First-principles data

1. AlBNP (P3m1, No. 156): MACE-MPA-0 (machine-learned potential) shear modulus (Hill average) 72.37 GPa, Young's modulus (Hill average) 182.6 GPa, elastic constant C11 240.9 GPa, elastic constant C12 83.77 GPa, elastic constant C13 58.85 GPa, elastic constant C33 262.6 GPa
2. Al6P2As3Sb (Cm, No. 8), -0.8% uniaxial strain along [001]: PBE+D3(BJ) hole mass (harmonic mean over directions) 0.297 m_e
3. CrCo2CuO4 (C2/m, No. 12), +1% biaxial strain in the (001) plane: DFT (LDA) density of states within about 0.2 eV of the Fermi level 0.298 states/eV per atom, spin polarisation near the Fermi level 5.75 %, largest spin moment on one atom 3.406 μB
4. GeSi5 (P3m1, No. 156): PET-MAD-S 1.6 (machine-learned potential) formation energy 0.00 eV/atom
5. TiSc3O6 (P-62m, No. 189), on the lattice of Y3TiO6: DFT (r2SCAN) density of states within about 0.2 eV of the Fermi level 0.608 states/eV per atom, spin polarisation near the Fermi level 52.90 %, largest spin moment on one atom 0.423 μB
6. AlSc5N6 (P3m1, No. 156), on the lattice of Ga5AlN6: HSE06+D3(BJ)-ATM theoretical band gap 3.97 eV
7. GaIn2S3 (Immm, No. 71): DFT (PBE) lattice constant a 3.893 Å, lattice constant b 5.720 Å, lattice constant c 11.80 Å, density 4.999 g/cm³, mean distance to the nearest neighbour 2.739 Å, shortest distance from S to its first shell of neighbours 2.711 Å
8. Pt2WTe6 (C2/m, No. 12): DFT (PBEsol) density 9.884 g/cm³, mean distance to the nearest neighbour 2.687 Å, lattice constant a 21.11 Å, lattice constant b 3.850 Å, lattice constant c 5.539 Å, β of the conventional cell 91.34 °
9. CsCdClI2 (Pmmm): DFT (PBE) (remark: without LO-TO splitting) highest zone-center phonon frequency 201 cm-1
10. NbTaSc2O8 (P2, No. 3), +2.25% shear strain between [010] and [100]: DFT (r2SCAN) mean electron effective mass 2.06 m_e
11. Nb2Cr2CN (P4mm), -2.25% biaxial strain in the (001) plane: DFT (LDA) volume 10.6 Å³/atom
12. WHfO4 (Pc, No. 7), -2.25% biaxial strain in the (100) plane: DFT (PBE) longest distance from Hf to its first shell of neighbours 2.587 Å, strain normal to the (100) plane 2.340 %
13. Au7Pd (Cmmm, No. 65): PET-OMAD-S (machine-learned potential) shear modulus (Hill average) 25.71 GPa, Young's modulus (Hill average) 73.37 GPa
14. MgHf (R-3m): DFT (PBEsol) (remark: without LO-TO splitting) highest zone-center phonon frequency 230 cm-1
15. MoAgCsS4 (F-43m, No. 216): PET-OMat-S (machine-learned potential) formation energy -0.53 eV/atom
16. ZrSiS (P4/nmm, No. 129), -0.8% biaxial strain in the (110) plane: DFT (PBEsol) strain normal to the (110) plane 0.325 %
17. SbFeNi2O6 (R3, No. 146), -2% biaxial strain in the (0001) plane: PET-OMat-S (machine-learned potential) volume 10.7 Å³/atom
18. hcp Cu: DFT (PBE) lowest optical phonon at the zone centre (negative if imaginary) 101.3 cm⁻¹
19. spinel Ge3N4: DFT (r2SCAN) static dielectric constant 14.8; vs observed: Ge3N4 (phase not stated): static permittivity 6.5 (film)
20. Ta2NbCN2 (Pm): DFT (PBE) volume 11.8 Å³/atom
21. AlScAg2O4 (P-3m1, No. 164): DFT (PBE) formation energy -2.05 eV/atom
22. Pb3ZrTi2O9 (Pmm2), +1% biaxial strain in the (001) plane: GLLB-SC (remark: doubtful) mean electron effective mass 1.56 m_e
23. Cd3S2Se (Cm, No. 8), -0.75% biaxial strain in the (100) plane: TPSS theoretical smallest direct gap 1.119 eV
24. WVS4 (P-6m2), +3% shear strain between [0001] and [11-20]: PBE+D3(BJ) density of states within about 0.2 eV of the Fermi level 0.297 states/eV per atom, spin polarisation near the Fermi level -38.53 %, largest spin moment on one atom 0.679 μB, energy relative to the unstrained cell 0.839 meV/atom, shear stress 0.509 GPa
25. CrSSe, 2D form, on the lattice of VSSe: MS2 (remark: doubtful) work function 5.74 eV
26. ZrCs2F4I2 (P4/mmm, No. 123): vdW-DF-C09 (remark: doubtful: it includes the strain energy of another functional's geometry) formation energy -2.64 eV/atom
27. NiCoSi2 (P4/mmm, No. 123), -3.6% biaxial strain in the (100) plane: GFN1-xTB (tight binding) energy relative to the unstrained cell -2.827 meV/atom, mean in-plane stress, positive in tension 0.578 GPa
28. ScAsSe2Te, 2D form: hybrid DFT (HSE06) theoretical band gap 1.62 eV
29. AlGaYN3 (Imm2, No. 44): DFT (PBE) volume 11.2 Å³/atom
30. NbWS2Se2, sheet, +0.75% biaxial strain in its plane: DFT (LDA) density of states within about 0.2 eV of the Fermi level 0.575 states/eV per atom
31. TiMo (Cmmm): revPBE density of states within about 0.2 eV of the Fermi level 1.270 states/eV per atom, mean Fermi velocity 4.223 10⁵ m/s
32. Zn4CdCuO6 (R3, No. 146): WC largest spin moment on one atom 0.544 μB